crystal	space group	functional	result	experiment
BiCrBPTe6	R3	r2SCAN+rVV10	theoretical smallest direct band-gap energy Eg,dir 1.06 eV	-
V4O5	I4/m	DFT (r2SCAN)	theoretical smallest direct band-gap energy Eg,dir 0.48 eV	-
half-Heusler LiMgBi	-	DFT (r2SCAN)	theoretical smallest direct band-gap energy Eg,dir 0.70 eV	band gap 0.4 eV (antifluorite type)
FeVO3	R3c	r2SCANh	theoretical smallest direct band-gap energy Eg,dir 1.82 eV; density 5.13 g/cm^3; decomposition energy ΔEd (compound minus competing phases) 14 meV/atom	-